DFT results

r2SCAN+rVV10 gives the Ta₃B₂(100) [P4/mbm]/Nb₂C(100) [Pnma] interface a work of separation (WoS) of 5.18 J/m², a shortest nearest-neighbour distance across the interface of 2.17 Å and a contact potential of 0.09 eV.